{"formula": "beta-W-type Nb3In", "case": "tungsten at the niobium position, 1 out of 24", "xc": "r²SCAN+SOC", "remark": "doubtful: it includes the strain energy of another functional's geometry", "ΔE_sub [eV]": 0.67}
{"formula": "trigonal Ge3Si", "sg": "P3m1", "case": "bismuth at the silicon position (site 1 of 4), 1 out of 12", "xc": "GAM", "remark": "doubtful: it includes the strain energy of another functional's geometry", "ΔE_sub [eV]": 1.05}
{"formula": "orthorhombic SrYCuSe3", "sg": "Cmcm", "case": "lead at the copper position, 1 out of 6", "xc": "r²SCAN+rVV10", "ΔE_sub [eV]": 3.13}
{"formula": "La2AgCu", "sg": "Pmn21", "case": "Au substituting for Ag, 1 in 8", "xc": "r²SCAN+D3(BJ)-ATM+SOC", "remark": "doubtful: it includes the strain energy of another functional's geometry", "ΔE_sub [eV]": -1.39}
{"formula": "tetragonal PdAgSn4", "sg": "P4/mmm", "case": "indium at the tin position, 1 out of 16", "xc": "DFT (r2SCAN)", "remark": "doubtful", "ΔE_sub [eV]": -0.42}
{"formula": "tetragonal Ta3B2", "sg": "P4/mbm", "case": "chlorine at the boron position, 1 out of 12", "xc": "DFT (LDA)", "remark": "doubtful: it includes the strain energy of another functional's geometry", "ΔE_sub [eV]": 3.35}
{"formula": "cubic La2O3", "sg": "Ia-3", "case": "Pb substituting for La (site 1 of 2), 1 in 16", "xc": "DFT (LDA)", "remark": "doubtful: it includes the strain energy of another functional's geometry", "ΔE_sub [eV]": 6.81}
{"formula": "cubic ZrTiZn4", "sg": "F-43m", "case": "lithium at the zinc position, 1 out of 16", "xc": "PET-OMat-S (machine-learned potential)", "ΔE_sub [eV]": 0.55}
{"formula": "tetragonal Ca6TaO8", "sg": "I4/mmm", "case": "phosphorus at the oxygen position (6-fold site), 1 out of 16", "xc": "DFT (r2SCAN)", "ΔE_sub [eV]": 5.07}
{"formula": "monoclinic WMo3Se5Te3", "sg": "Pm", "case": "iodine at the tellurium position (site 2 of 3), 1 out of 6", "xc": "MACE-MPA-0 (machine-learned potential)", "remark": "doubtful: it includes the strain energy of another functional's geometry", "ΔE_sub [eV]": 0.72}
{"formula": "rhombohedral Sc4AgZn2In", "sg": "R-3m", "case": "aluminum at the zinc position, 1 out of 8", "xc": "DFT-PBEsol", "ΔE_sub [eV]": -0.16}
{"formula": "tetragonal Hg3Zn4S7", "sg": "I-4m2", "case": "tellurium at the sulfur position (site 2 of 4), 1 out of 14", "xc": "r²SCAN+SOC", "remark": "doubtful: it includes the strain energy of another functional's geometry", "ΔE_sub [eV]": 0.79}
{"formula": "triclinic Zr3S5Se", "sg": "P1", "case": "bromine at the selenium position, 1 out of 4", "xc": "HSE06+D3(BJ)", "remark": "doubtful: it includes the strain energy of another functional's geometry", "ΔE_sub [eV]": -0.25}
{"formula": "monoclinic Ga4Al2N5P", "sg": "Cm", "case": "carbon at the phosphorus position, 1 out of 6", "xc": "optPBE-vdW", "remark": "doubtful: it includes the strain energy of another functional's geometry", "ΔE_sub [eV]": -0.06}
{"formula": "orthorhombic TiIrSi", "sg": "Pnma", "case": "gold at the iridium position, 1 out of 8", "xc": "r²SCAN+SOC", "ΔE_sub [eV]": 1.61}
{"formula": "monoclinic InGaAlSb3", "sg": "P2", "case": "thallium at the indium position, 1 out of 4", "xc": "DFT (r2SCAN)", "ΔE_sub [eV]": 0.73}